| compound | space group | case | functional | remark | calculated lowest direct band-gap energy E$_{dir}$ [eV] | lab value |
|---|---|---|---|---|---|---|
| orthorhombic BeZn$_2$Te$_3$(100) | Imm2 | film 4.2 angstroms in thickness | r²SCAN | - | 2.876 | - |
| monoclinic KLiZnTe$_2$(110) | C2/m | film 8.3 angstroms in thickness | LDA | - | 2.106 | - |
| tetragonal Au$_2$ZnAt$_4$(101) | I$\bar{4}$2m | film 11.4 angstroms in thickness | HSE | - | 1.894 | - |
| orthorhombic Te(010) | P2$_1$2$_1$2$_1$ | film 12.7 angstroms in thickness | WC | - | 0.575 | bulk Te (P3121): band gap = 0.33 eV (298 K) |
| monoclinic SrInClBr$_2$ | P2$_1$/m | - | r2SCAN+SOC | - | 3.252 | - |
| monoclinic CoPTe(010) | P2$_1$/c | film 5.8 angstroms in thickness | r2SCAN+rVV10 | - | 0.463 | - |
| SrOsO3 | C2/m | - | HSE | doubtful | 0.544 | - |
| cubic CsBH$_4$(001) | F$\bar{4}$3m | film 7.2 angstroms in thickness | HISS | - | 7.197 | - |